According to DFT-PBEsol, HfZrO₄ (HZO) (space group P4̄m2) ((001)-plane biaxial strain: +4.5%, cell clamped out of plane) has a lowest optical phonon at the zone centre (negative if imaginary) of -93.74 cm⁻¹ and a mean electronic relative permittivity of 5.422.

According to DFT (LDA), GaAlSb2 (space group R3m) has a lowest optical phonon at the zone centre (negative if imaginary) of 46.71 cm⁻¹.

According to DFT-r2SCAN, Cu2InGaO4 (space group P-3m1) has a lowest optical phonon at the zone centre (negative if imaginary) of 44.33 cm⁻¹.

According to DFT-PBEsol, antiperovskite Sc₃SnC has a lowest optical phonon at the zone centre (negative if imaginary) of 145.4 cm⁻¹.

According to PET-OMat-S (machine-learned potential), RuIrCo₂ (space group C2/m) has a lowest optical phonon at the zone centre (negative if imaginary) of 127.6 cm⁻¹.

At the PET-OMAD-S (machine-learned potential) level, LiInO₂ (lithium indium oxide) (space group R3̄m) (under uniaxial strain of +1.5% in the [0001] direction) shows a lowest optical phonon at the zone centre (negative if imaginary) of 92.64 cm⁻¹.

According to DFT-PBE, an atomically thin sheet of TlGaSSe has a lowest optical phonon at the zone centre (negative if imaginary) of 38.87 cm⁻¹.

According to DFT-r2SCAN, Si₂CGe (space group P3m1) (under uniaxial strain of -2.4% in the [0001] direction) has a lowest optical phonon at the zone centre (negative if imaginary) of 103.5 cm⁻¹.

According to EAM (force field), Co₃Pd (space group P6̄m2) has a lowest optical phonon at the zone centre (negative if imaginary) of 77.43 cm⁻¹.

According to PET-MAD-S 1.6 (machine-learned potential), Sc5AlN6 (space group P31m) has a lowest optical phonon at the zone centre (negative if imaginary) of 203.0 cm⁻¹.

At the PET-OMat-S (machine-learned potential) level, delta-AuSn (space group P63/mmc) (+3% shear strain between [0001] and [11-20]) shows a lowest optical phonon at the zone centre (negative if imaginary) of 43.27 cm⁻¹.

At the DFT-PBE level, SnSi7 (space group P-43m) (+0.5% biaxial strain in the (001) plane) shows a lowest optical phonon at the zone centre (negative if imaginary) of 97.50 cm⁻¹.